First-principles data

Compound, Symmetry, System, Theory, Remark, Energy of formation [eV]
trigonal WMoPtAl9, "P312, no. 149", "neutral Al-site vacancy (site 3 of 4), 36-atom cell, from the pure elements", r2SCAN, -, 1.91
Ca2Ru2O7, Imma, "neutral Ru vacancy (site 1 of 2), 44-atom cell, from the pure elements", N12, doubtful: it includes the strain energy of another functional's geometry, 7.00
cubic SrAg5, "F-43m, no. 216", "neutral Ag-site vacancy (6-fold site), 24-atom cell, Ag-rich", r2SCAN, -, 0.56
CuAuF5, C2/c, "neutral Cu vacancy, 28-atom cell, from the pure elements", SevenNet-0 (machine-learned potential), doubtful: it includes the strain energy of another functional's geometry, 3.46